Simulation summary

Lu2S3 (#70), spin-unpolarized
functional: r2SCAN
ρ: 6.16 g/cm³
E_coh: 5.83 eV per atom
expt.: Lu2S3 (rhombohedral, R-3c): density 6.26 g/cm³ (298 K)

Lu2IrIn (#225)
functional: r2SCAN
shear modulus: 34 GPa
Young's modulus of elasticity: 93 GPa